CaLaPdZn2 (space group Imm2), -1.2% biaxial strain in the (100) plane by r2SCAN meta-GGA => volume 22.1 Å³ per atom